Compound & Space group & Case & Method & Remark & Result \\
\hline
VO2 & Fm-3m & - & r2SCAN & - & electronic DOS in a window of about ±0.2 eV centered on the Fermi energy 0.636 states/eV per atom; Fermi velocity averaged over the Fermi surface 1.473 10⁵ m/s; spin polarization ratio near the Fermi energy 100 %; G$_{VRH}$ 96.08 GPa; isotropic Young's modulus in the Voigt–Reuss–Hill (VRH) scheme 258.1 GPa; elastic constant C$_{11}$ 502.0 GPa \\
Fe$_5$Ga & C2/m & spin polarisation off & HSE06 & - & electronic DOS in a window of about ±0.2 eV centered on the Fermi energy 0.602 states/eV per atom \\
CrCo & Pnma & - & mBEEF & - & electronic DOS in a window of about ±0.2 eV centered on the Fermi energy 1.130 states/eV per atom; energy difference ΔE with respect to the P4/mmm phase 87.27 meV atom⁻¹ \\
Ti$_6$NiAl & Pm$\bar{3}$ & (001) biaxial strain, ε$_∥$ = +1%, ε$_⊥$ = 0 & r2SCAN+rVV10 & - & electronic DOS in a window of about ±0.2 eV centered on the Fermi energy 1.261 states/eV per atom; total energy per atom referenced to zero strain 2.624 meV atom⁻¹; mean in-plane stress (negative in compression) 2.815 GPa \\
Ag$_7$Cu & Cmmm & - & PBEsol & - & electronic DOS in a window of about ±0.2 eV centered on the Fermi energy 0.247 states/eV per atom \\
Li$_8$Hg & I4/mmm & - & PBEsol & doubtful: the k-mesh, or the interpolation on it, may be too coarse & electronic DOS in a window of about ±0.2 eV centered on the Fermi energy 0.410 states/eV per atom \\
inverse perovskite Sc$_3$InN & - & pressure: 3 GPa & HSE06 & - & electronic DOS in a window of about ±0.2 eV centered on the Fermi energy 0.369 states/eV per atom \\
ZrAg$_3$ & P4/nmm & - & OFR2 & - & electronic DOS in a window of about ±0.2 eV centered on the Fermi energy 0.504 states/eV per atom \\
Pb2SnHg2Te5 & R3m & - & vdW-DF2 & - & electronic DOS in a window of about ±0.2 eV centered on the Fermi energy 0.229 states/eV per atom \\
CoIn$_8$ & P$\bar{6}$2m & under biaxial strain of +0.75% in the (0001) plane & r2SCAN & - & electronic DOS in a window of about ±0.2 eV centered on the Fermi energy 0.422 states/eV per atom; mean in-plane stress (negative in compression) 0.313 GPa \\
Mg$_3$YLu$_2$Ir$_2$Au & Amm2 & - & vdW-DF-C09 & - & electronic DOS in a window of about ±0.2 eV centered on the Fermi energy 0.584 states/eV per atom \\
Hf$_3$B$_2$N & P$\bar{3}$m1 & in the Hf$_3$C$_2$N lattice & optPBE-vdW & - & electronic DOS in a window of about ±0.2 eV centered on the Fermi energy 0.240 states/eV per atom \\
RuCo$_2$Ni & Cm & - & LDA & - & electronic DOS in a window of about ±0.2 eV centered on the Fermi energy 1.565 states/eV per atom; Fermi velocity averaged over the Fermi surface 2.326 10⁵ m/s; spin polarization ratio near the Fermi energy -9.14 %; largest local magnetic moment (spin contribution) 0.980 Bohr magnetons \\
La$_5$Bi$_4$As & Immm & - & PBEsol & - & electronic DOS in a window of about ±0.2 eV centered on the Fermi energy 0.165 states/eV per atom \\
CaAg2Ge2 & I4/mmm & +3% biaxial strain in the (001) plane & TM & doubtful: the cell isn't fully relaxed & electronic DOS in a window of about ±0.2 eV centered on the Fermi energy 0.300 states/eV per atom; total energy per atom referenced to zero strain 11.35 meV atom⁻¹; mean in-plane stress (negative in compression) 2.650 GPa \\
Y3CuAg2Sn3 & P-62m & - & vdW-DF3-opt1 & - & electronic DOS in a window of about ±0.2 eV centered on the Fermi energy 0.633 states/eV per atom \\
Ba2Au3In4Ga & P-4m2 & -1.5% biaxial strain in the (100) plane & PBEsol & - & electronic DOS in a window of about ±0.2 eV centered on the Fermi energy 0.515 states/eV per atom; mean in-plane stress (negative in compression) -1.663 GPa \\
FeCo$_2$Ni$_5$ & Cmmm & - & r2SCAN & - & electronic DOS in a window of about ±0.2 eV centered on the Fermi energy 0.817 states/eV per atom; spin polarization ratio near the Fermi energy -68.79 %; largest local magnetic moment (spin contribution) 3.024 Bohr magnetons \\
MoRh & Cmmm & - & PBEsol & - & electronic DOS in a window of about ±0.2 eV centered on the Fermi energy 0.906 states/eV per atom; Fermi velocity averaged over the Fermi surface 3.485 10⁵ m/s \\
Ba$_2$Ag$_4$Sn$_3$P & P$\bar{4}$m2 & - & PBEsol & - & electronic DOS in a window of about ±0.2 eV centered on the Fermi energy 0.426 states/eV per atom \\
LiO3 & Imm2 & +3.6% shear strain between [010] and [100] & MS0 & - & electronic DOS in a window of about ±0.2 eV centered on the Fermi energy 0.200 states/eV per atom; Fermi velocity averaged over the Fermi surface 3.362 10⁵ m/s; total energy per atom referenced to zero strain 1.121 meV atom⁻¹; σ$_{shear}$ 1.022 GPa \\
AgAuSn$_8$ & C222 & - & rVV10 & - & electronic DOS in a window of about ±0.2 eV centered on the Fermi energy 0.465 states/eV per atom \\
Ta$_2$MoS$_4$Se$_2$ & P$\bar{6}$m2 & - & HSE06 & - & electronic DOS in a window of about ±0.2 eV centered on the Fermi energy 0.408 states/eV per atom \\
Mn$_2$FePb & P4/mmm & - & PBEsol & doubtful & electronic DOS in a window of about ±0.2 eV centered on the Fermi energy 0.801 states/eV per atom; spin polarization ratio near the Fermi energy -32.31 %; largest local magnetic moment (spin contribution) 2.877 Bohr magnetons; MCA energy (positive for easy-axis anisotropy) -0.335 meV atom⁻¹; K$_u$ -3.686 MJ/m³; orbital moment m$_{orb}$ of the most strongly magnetic element 0.003 Bohr magnetons \\